DFT results

Formula; Symmetry; System; Theory; Result
Cu2ScGaS4; I-4; -; DFT (r2SCAN); "D_calc 3.89 g/cm³; energy relative to the most stable decomposition products 85 meV/atom; atomization energy per atom 4.33 eV/atom"
orthorhombic Ta2ON2; Pbca; -; DFT (r2SCAN); V/N 11.7 Å^3/atom
cubic vanadium iron gallium silicide (V4Fe8Ga3Si); Pm-3m; (111) slab; DFT (r2SCAN); E_surf 2.46 J/m^2
orthorhombic Ti2PN; Pbcm; -; r2SCAN+rVV10; enthalpy of formation -1.58 eV/atom